Calculated properties

compound & symmetry & method & remark & net magnetic moment [μB per atom] \\
\hline
Ba-Ag compound Ba$_3$Ag$_2$ & R-3 & r²SCAN+rVV10 & the magnetic order is undecided & 0.06 \\
bismuth copper oxide (BiCu$_7$O$_{12}$) & Im-3 & r²SCAN+U & - & 0.00 \\
nickel manganese telluride (Ni$_2$MnTe$_3$) & P6$_3$/mmc & r²SCAN+rVV10 & - & 0.00 \\
InPO$_4$·H$_2$O & P-1 & r²SCAN+rVV10 & - & 0.00 \\
Pt2GeO6 & Pnnm & DFT-r2SCAN & - & 0.00 \\
magnesium gallium oxide (MgGa$_{10}$O$_{16}$) & R3m & DFT-r2SCAN & - & 0.00 \\
Mn2FeO5 & Cmcm & r²SCAN+rVV10 & - & 0.25 \\
SrSb$_4$O$_{11}$ & P6$_3$22 & DFT-r2SCAN & - & 0.00 \\
Ba3InN & P4/mbm & DFT-r2SCAN & - & 0.00 \\
Cd2OTe & I-42d & HSE06+D3 & - & 0.00 \\
hafnium chromium silicide (Hf$_2$Cr$_3$Si) & P6$_3$/mmc & DFT-r2SCAN & - & 0.00 \\
calcium gallium sulfide (CaGa$_2$S$_4$) & Fddd & r²SCANh & - & 0.00 \\
Li2TiSiO5 & P4/nmm & DFT-r2SCAN & - & 0.00 \\
Cu$_2$InAlSe$_2$S$_2$ & P1 & r²SCAN+rVV10 & - & 0.00 \\
Cu1 O8 W2 Y1 & P2/c & DFT-HSE06 & - & 0.00 \\
Ca2Zn7Ga & P-4m2 & DFT-r2SCAN & - & 0.00 \\
scandium orthoaluminate (ScAlO$_3$) & P6$_3$cm & DFT-r2SCAN & - & 0.00 \\
calcium zirconium oxide (Ca$_3$Zr$_2$O$_7$) & Cmcm & r²SCAN+rVV10 & - & 0.00 \\
holmium platinum bromide (Ho$_2$PtBr$_2$) & R-3m & rev-vdW-DF2 & 4f moments left out & 0.00 \\
silver scandium selenide (AgScSe$_2$) & P2$_1$2$_1$2$_1$ & r²SCANh & - & 0.00 \\
Ni-In-Al compound Ni$_5$InAl$_4$ & P4/mmm & DFT-r2SCAN & - & 0.00 \\
Ba2MnTe3 & Pnma & r²SCAN+rVV10 & - & 0.00 \\
chalcopyrite BeGeP$_2$ & - & DFT-r2SCAN & - & 0.00 \\
cesium vanadium fluoride (Cs$_3$VF$_8$) & P6$_3$mc & r²SCAN+U & - & 0.00 \\
MgMo2O4 & Fd-3m & r²SCAN+U+rVV10 & - & 0.00 \\
Aurivillius-phase BBN & - & HSEsol & - & 0.00 \\
radium ruthenium oxide (Ra$_3$Ru$_2$O$_9$) & R-3c & DFT-r2SCAN & - & 0.29 \\
strontium cadmium silicide (Sr$_4$Cd$_3$Si$_5$) & P6$_3$/mmc & DFT-r2SCAN & - & 0.00 \\
calcium scandium oxide (CaSc$_2$O$_4$) & Pnma & r²SCAN+rVV10 & - & 0.00 \\
AgAsS & Pnma & r²SCAN+rVV10 & - & 0.00 \\
BeZnGe$_2$As$_4$ & I-42m & r²SCAN+rVV10 & - & 0.00 \\
CdGaPS & R3m & r²SCAN+rVV10 & - & 0.00 \\